Calculated properties

LaSi2NbO8 (I-4) was studied in DFT (r2SCAN), where its formation energy from the elements equals -3.0 eV/atom. MgAgSe2O6 (C2/m) (+2.4% uniaxial strain along [100]) was studied in DFT (r2SCAN), where its atomic volume equals 15 Å³/atom. Within PET-OMat-S (machine-learned potential), tetragonal CoCuGa2 (I-4m2, No. 119) is found to have an atomic volume of 13 Å³/atom. cubic AuSnSb (P213, No. 198) was studied in DFT (PBEsol), where its formation energy from the elements equals -0.2 eV/atom. Within MACE-MPA-0 (machine-learned potential), face-centered cubic gold (+2% [110] uniaxial strain) is found to have an energy difference ΔE with respect to the unstrained lattice of 1.089 meV per atom and a longitudinal stress in uniaxial tension (+) or compression (−) of 0.887 GPa. Within DFT (PBEsol), trigonal GaAlNSb (P3m1, No. 156) (remark: without LO-TO splitting) is found to have a maximum zone-center phonon frequency (no LO-TO splitting) of 715 cm⁻¹. NbTi5C3N3 (P4mm) was studied in PET-MAD-S 1.6 (machine-learned potential), where its lowest Γ-point phonon frequency excluding acoustic modes (imaginary reported as negative) equals 115.6 cm⁻¹. rhombohedral GeSb2Se4 (R-3m, No. 166) was studied in HISS+SOC, where its calculated Eg^dir equals 0.446 eV. alpha-tin(II) sulfide (-2.4% equibiaxial strain in (010)) was studied in DFT (r2SCAN), where its longest center-to-vertex distance in the S coordination polyhedron equals 2.649 Å. Within PBEsol+DMFT, cubic Ag2RuBr6 (Fm-3m, No. 225) (remark: not the ground state) is found to have a largest long-lived d-shell local moment in the paramagnetic state of 1.578 Bohr magnetons and a maximum equal-time d-shell moment of 2.043 Bohr magnetons. Within SCAN, tetragonal VPd (P4/nmm, No. 129) (same cell size and shape as TaPd) (remark: doubtful) is found to have a mean Fermi speed of 2.371 10⁵ m/s. orthorhombic Be2PN3 (Cmc21, No. 36) (+0.75% [001] uniaxial strain) was studied in DFT (r2SCAN) (remark: without LO-TO splitting), where its maximum zone-center phonon frequency (no LO-TO splitting) equals 1023 cm⁻¹. Within DFT (r2SCAN), monoclinic SrAl2O4 (strontium aluminate) (C2, No. 5) (-1.5% equibiaxial strain in (010)) (remark: without LO-TO splitting) is found to have a maximum zone-center phonon frequency (no LO-TO splitting) of 932 cm⁻¹. Within BEEF-vdW, orthorhombic CdPt2In (Pmm2, No. 25) is found to have a formation energy from the elements of -0.4 eV/atom. tetragonal TiGeTe (P4/nmm, No. 129) was studied in MACE-MPA-0 (machine-learned potential), where its bulk modulus B0 equals 84 GPa. Within DFT (PBEsol), trigonal HfZr3Ti2N6 (P-3m1, No. 164) (remark: without LO-TO splitting) is found to have a maximum zone-center phonon frequency (no LO-TO splitting) of 558 cm⁻¹.